Simulation summary

| formula | case | method | remark | C_Q(¹⁷O) [MHz] | quadrupolar asymmetry parameter ηQ |
|---|---|---|---|---|---|
| amorphous InGaZnO₄ generated with a cooling rate of 3 K/ps | O atom (bonded to 4 In; 3.32 Å from the defect) at interstitial H (charge +1; as a hydroxyl; nearest metals Ga at 2.5 Å, Ga at 2.6 Å, In at 2.6 Å, In at 2.7 Å and In at 2.7 Å) | r2SCAN | such values missed their lab check; a learned potential made the glass | 1.92 | 0.27 |